{"formula": "MgZnPb2Br8", "sg": "C2/m", "case": "-4.5% uniaxial strain along [010]", "xc": "optB88-vdW", "energy relative to the unstrained cell [meV/atom]": 8.103, "uniaxial stress, positive in tension [GPa]": -2.020}
{"formula": "rhombohedral barium titanate", "case": "-1.6% strain applied along the [1-100] axis", "xc": "rigid-ion Morse (force field)", "remark": "doubtful", "energy relative to the unstrained cell [meV/atom]": 2.606, "uniaxial stress, positive in tension [GPa]": -4.022}